DFT results

Crystal	Symmetry	Functional	Shear modulus (Hill average) [GPa]	Young's modulus (Hill average) [GPa]	Elastic constant C11 [GPa]	Elastic constant C12 [GPa]	Elastic constant C13 [GPa]	Elastic constant C33 [GPa]
Zr4Mg5	I4/mmm	SevenNet-l3i5 (machine-learned potential)	24.56	64.34	87.44	30.64	50.57	69.54